r2SCAN+rVV10 predicts that the band of the Si-N stretch of NH bonded to Hf and Si (one mode per cell) at the reacting site after the step N-H* + HfCl4 → N-HfCl3* + HCl on Si(100)-(2×1) with 0.5 ML NH₂ and 0.5 ML H (one of each on every dimer, NH₂ all on one side of the row) (1.2 nm² per periodic cell) (remark: not checked against measurements; this method's intensities are noisy on Si and Ge, and weak ones by twofold or more; the product may have lower forms) has an infrared intensity (per cell, field normal to the surface) of 53 km/mol.

r2SCAN+rVV10 gives the band of the symmetric C-H stretch of CH2 bonded to two C (one mode per cell) at the reacting site after the step O-H* + Si(nPr)(OMe)3 → O-Si(nPr)(OMe)2* + MeOH on (101) surface of α-cristobalite SiO₂ with 4.9 Q³ silanols/nm² (1.6 nm² per periodic cell) (remark: not checked against measurements; the product may have lower forms) an infrared intensity (per cell, field normal to the surface) of 1.5 km/mol.